First-principles data

We ran PBEsol ΔSCF on r2SCAN+rVV10 geometries on an O atom (bonded to C and Ti, and to Cu of the surface; one of 3 alike) of intact adsorbed Ti(OiPr)4 on pristine Cu(111) (surface concentration Γ = 0.67 nm⁻²) (remark: its lab check passed, but had no case like this) and found that its core-level O 1s binding energy (from the Fermi level, calibrated to one measured line) is 531.69 eV. We ran PBEsol on r2SCAN+rVV10 geometries on a shorted capacitor of polar (Pca21) Hf0.5Zr0.5O2 (001) between SrO-ended SrVO3(001) electrodes (8 cation planes thick, ordered alloy, cubic perovskite SrVO3 strained to fit the film, abrupt single-domain model, polarization counted from cubic fluorite) (remark: the same calculation in HSE06 missed its lab check; the electrode is strained by up to 6.8%; sensitive to spin) and found that its electron barrier (interface that the polarization points away from) is 1.31 eV, its electron barrier (interface that the polarization points toward) is 2.04 eV, its hole barrier (interface that the polarization points away from) is 2.74 eV and its hole barrier (interface that the polarization points toward) is 2.01 eV. We ran DFT-PBEsol on the band of the rock of CH3 bonded to N (mixed with the antisymmetric deformation of CH3 bonded to N; Si-N stretch of N bonded to two C and Si; the highest in wavenumber of 4 such; one mode per cell) at the reacting site after the step O-SiMe3* + SiH(NMe2)3 → O-SiH(NMe2)2* + SiMe3(NMe2) (earlier: SiMe3(NMe2) binds at O-H and loses NMe2 as HNMe2) on (101) surface of α-cristobalite SiO2 with 4.9 Q³ silanols/nm² (computational cell 1.6 nm² in area) (remark: not checked against measurements; the product may have lower forms) and found that its infrared intensity (per cell, field normal to the surface) is 14 km/mol. When a nearest-neighbor Ti_Al–O_N pair in AlN (aluminum nitride) (charge 0, spin 1, about Cs symmetry, nucleus: Ti with 3 N at 2.06 to 2.14 Å and 1 O at 2.16 Å, part of the defect and with the most spin) is calculated with r2SCAN on HSE06 geometries (remark: transition-metal guests' couplings missed their lab check; the orbital term is left out, and may be large; in a test radical the isotropic part was over 25% off the all-electron value), the axial ⁴⁷Ti hyperfine coupling b (A∥ = a + 2b) is -2.45 MHz. When a vacancy of O next to a vacancy of Y in cubic Y2O3 (space group Ia-3) (charge -2, spin 1/2, on the Y site with 6 O at a mean 2.28 Å, about C1 symmetry, nucleus: Y with 5 O at 2.20 to 2.35 Å, with the most spin) is calculated with DFT-HSE06, the net spin on the atom (in its Voronoi cell) is 0.282 electrons, the net s spin on the atom (in its PAW sphere) is 0.020 electrons, the net p spin on the atom (in its PAW sphere) is 0.041 electrons, the net d spin on the atom (in its PAW sphere) is 0.075 electrons and the net f spin on the atom (in its PAW sphere) is 0.002 electrons. When an interstitial N2 molecule in amorphous In-Ga-Zn oxide (In:Ga:Zn = 3:1:1) (mean over sites beside voids) is calculated with r2SCAN + transition-state theory (remark: a learned potential made the glass; not checked against measurements; a lower hop is often missed; one hop doesn't show how mobile it is), the log10 of the lowest-barrier hop's rate per second (charge 0, N2 moves to another place, at 100 °C) is -17.7, the log10 of the lowest-barrier hop's rate per second (charge 0, N2 moves to another place, at 250 °C) is -9.1 and the log10 of the lowest-barrier hop's rate per second (charge 0, N2 moves to another place, at 400 °C) is -4.4. We ran DFT-PBEsol on wz-GaN:Mg,Ti with 8.33% Mg and 8.33% Ti as percentages of all cation sites (film orientation (0001), biaxial strain +2%, one Ga40Mg4Ti4N48 SQS, switching path: uniform, via layered hexagonal) (remark: not checked against measurements) and found that its switching barrier is 335.9 meV per formula unit, its energy of the reversed state relative to the start, with the dopants left in place is 2.7 meV per formula unit and its spontaneous polarization (half the charge switched along c) is 122.7 μC/cm². We ran DFT-r2SCAN on C_O near the a-Al2O3/a-InGaZnO4 interface (a-InGaZnO4 side of interface 2, d = 6.3 Å) (remark: one site in one model; one charge is only metastable; includes a wider rearrangement of the stack; a lower state of another sort isn't counted; an unsure charge correction; the same calculation in HSE06 missed its lab check) and found that its transition level above valence band of amorphous InGaZnO4 (+6/+4) is 2.55 eV. We ran DFT-r2SCAN on Mn-doped rocksalt ZnO with 25% of the cation sites substituted (zero external stress, random alloy modelled by one Zn36Mn12O48 SQS) (remark: the same calculation in r2SCAN+rVV10 missed its lab check; an electronic state is unsure; a structure has almost no gap, so the k-mesh may be too coarse) and found that its energy relative to the wurtzite phase is 151.8 meV per formula unit. When Se_Sb in cubic Al8SbAs7 (space group No. 216) (ordered phase of the alloy) is calculated with r2SCAN with HSE06 band edges (remark: this method missed its lab check), the highest stable charge is 1 e and the lowest stable charge is 0.00 e. We ran PBEsol on r2SCAN geometries on Sn in solid solution in trigonal Nb2N (diniobium nitride) (space group No. 162) (rich limits from the elemental reference phases or the onset of spontaneous vacancy formation, neglecting secondary compound phases) (remark: not checked against measurements; a lower, disordered structure isn't counted; this route is in doubt) and found that its equilibrium activation energy of diffusion as an interstitial, from its most stable site (Nb-rich) is 5.95 eV and its equilibrium activation energy of diffusion as an interstitial, from its most stable site (N-rich) is 7.55 eV. We ran rev-vdW-DF2 on RuCl4 on the mixed aluminum/ruthenium-terminated RuAl (110) surface (remark: this method missed its lab check on binding energies) and found that its harmonic free energy of adsorption at 10 Pa (200 °C) is -4.44 eV, its harmonic free energy of adsorption at 10 Pa (300 °C) is -4.15 eV and its harmonic free energy of adsorption at 10 Pa (400 °C) is -3.86 eV. We ran transition-state theory on ωB97M-V//r2SCAN+rVV10 on the reaction ZnEt* → Zn* + Et* (further dissociation; following ZnEt2 → ZnEt* + Et*; the grafted Zn is bonded to two O of the surface) on bare (101) face of anatase-phase TiO2 (slab model with a 1.16 nm² lateral cell) (remark: not checked against measurements; a lower path may exist) and found that its log10 of the rate constant of crossing the barrier in s⁻¹ (100 °C) is -4.9, its log10 of the rate constant of crossing the barrier in s⁻¹ (200 °C) is -1.3, its log10 of the rate constant of crossing the barrier in s⁻¹ (300 °C) is 1.0 and its log10 of the rate constant of crossing the barrier in s⁻¹ (400 °C) is 2.7. We ran r2SCAN with semicore states on a Ga atom (bonded to 4 O at 1.78 to 1.89 Å) in amorphous Ga-Zn oxide (Ga:Zn = 5:1) (defect-free, quenched sample 6) (remark: such values missed their lab check; a learned potential made the glass) and found that its quadrupole coupling C_Q of ⁷¹Ga is -19.1 MHz. We ran r2SCAN+rVV10 on tetragonal-phase Hf0.5Zr0.5O2 with space group P42/nmc (in-plane lattice fixed to the polar phase's (101) plane at 0% biaxial strain, most stable orientation of this phase, one Hf16Zr16O64 special quasirandom structure) and found that its mean in-plane stress (positive if tensile) is -0.8 GPa. When an O atom (bonded to 1 Ga and 3 Zn; to 4 Zn without the defect; 3.61 Å from the defect) at interstitial H (charge -1; as a hydroxyl; nearest metals Zn at 2.7 Å, Ga at 2.7 Å, Ga at 2.9 Å, In at 2.9 Å and Ga at 3.2 Å) in a-In–Ga–Zn–O with cation ratio In:Ga:Zn = 1:3:2 is calculated with LAK on r2SCAN geometries (remark: such values missed their lab check; a learned potential made the glass; metals trap two of the electrons, and in HSE06 such forms are almost never as stable as charge +1), the quadrupole coupling C_Q of ¹⁷O is 4.56 MHz.